Simulation summary

formula  symmetry  theory  result  experiment
BiMoO4  P-1, triclinic  r²SCAN  mass per unit volume 7.64 g/cm^3; energy relative to the most stable decomposition products 73 meV atom⁻¹; cohesive energy 4.98 eV/atom  -
CaPtSb  Pnma, orthorhombic  r²SCAN  mass per unit volume 8.84 g/cm^3; energy relative to the most stable decomposition products -78 meV atom⁻¹; cohesive energy 4.51 eV/atom; total DOS at the Fermi energy 0.42 per eV per atom  -
GeK2P2  Ibam, orthorhombic  r2SCAN+rVV10  mass per unit volume 2.54 g/cm^3; energy relative to the most stable decomposition products -27 meV atom⁻¹; cohesive energy 3.09 eV/atom  -
GeO2  Pa-3  r²SCAN  mass per unit volume 6.72 g/cm^3; energy relative to the most stable decomposition products 238 meV atom⁻¹; cohesive energy 4.77 eV/atom  GeO2 (phase not stated): cohesive energy = 340.9 kcal/mol, or 4.928 eV per atom (atomization energy per formula unit); GeO2 (α): density = 6.239 g/cm³
IrAl2Si2  C2/m  PBEsol  mass per unit volume 6.51 g/cm^3; energy relative to the most stable decomposition products 60 meV atom⁻¹; total DOS at the Fermi energy 0.16 per eV per atom  -
B10NiY2  Pbam, orthorhombic  r²SCAN  mass per unit volume 4.51 g/cm^3; energy relative to the most stable decomposition products -25 meV atom⁻¹; cohesive energy 6.31 eV/atom; total DOS at the Fermi energy 0.16 per eV per atom  -
CIn2Pu6  Fm-3m, cubic  r²SCAN  mass per unit volume 12.52 g/cm^3; energy relative to the most stable decomposition products -36 meV atom⁻¹; cohesive energy 3.98 eV/atom; total DOS at the Fermi energy 0.71 per eV per atom  -
In4Sr  C2/m, monoclinic  r²SCAN  mass per unit volume 6.38 g/cm^3; energy relative to the most stable decomposition products -10 meV atom⁻¹; cohesive energy 2.68 eV/atom; total DOS at the Fermi energy 0.32 per eV per atom  -
NbO4Tl  P2/c, monoclinic  r²SCAN  mass per unit volume 7.80 g/cm^3; energy relative to the most stable decomposition products -28 meV atom⁻¹; cohesive energy 5.35 eV/atom  -
stoiberite (Cu5O10V2)  -  r2SCAN+U  mass per unit volume 4.84 g/cm^3; energy relative to the most stable decomposition products 15 meV atom⁻¹  density = 5 g/cm³ (stoiberite)
Pd2GaTe  Pmmn  r²SCAN  mass per unit volume 8.96 g/cm^3; energy relative to the most stable decomposition products 99 meV atom⁻¹; cohesive energy 3.76 eV/atom; total DOS at the Fermi energy 0.41 per eV per atom  -
pyrite-type CdS2  -  r2SCAN+rVV10  mass per unit volume 4.66 g/cm^3; energy relative to the most stable decomposition products 20 meV atom⁻¹; cohesive energy 3.00 eV/atom  -